Computed values

According to r2SCAN+rVV10, the band of the Si-O stretch of OH bonded to Si (mixed with the bend of OH bonded to Si; motion of the slab's own bonds; the highest in wavenumber of 3 such; one mode per cell) at the reacting site after the step (O)2Hf(NEtMe)2* + H2O → (O)2Hf(NEtMe)(OH)* + HNEtMe (earlier: Hf(NEtMe)4 binds at O-H and loses NEtMe as HNEtMe, then the grafted group loses NEtMe as HNEtMe to another O-H) on amorphous SiO2 with 4.1 OH per nm² (1.5 nm² cell) (remark: one small patch, and a learned potential made the glass; the product may have lower forms) has a mean bond length ⟨r⟩ of the stretching bonds of 1.596 Å, an axial component of the bond's Cartesian interatomic force constant of 31.4 eV/Å² and a relative contribution of the named vibration to the band of 62 %.